Calculated properties

crystal	case	method	remark	bulk energy difference ΔE, parent phase minus monoclinic (P21/c) phase [meV per cation]
substrate-free HfO2 film 8 cation layers thick, cut parallel to the (112) plane of the tetragonal P42/nmc crystal	H2O adsorbed on both surfaces at 2 per 36 Å² each, indexed to lattice parameters 3.6, 3.6 and 5.2 Å	r2SCAN on r2SCAN+rVV10 geometries	not checked against measurements	147.5
a free-standing (100) film of 2 cation layers cut from polar orthorhombic (Pca21) Hf0.5Zr0.5O2	polar axis c, Hf and Zr in alternate planes, bare, faces named by its polarization as cut	PBEsol on r2SCAN+rVV10 geometries	not checked against measurements	55.2
unsupported 6-cation-layer (001) slab cleaved from ferroelectric o-ZrO2 (Pca21)	polar axis: c, cell area: 27 Å², HCl uptake: 2 per face per cell, face labels: as-cut polarization	LDA on r2SCAN+rVV10 geometries	not checked against measurements	40.1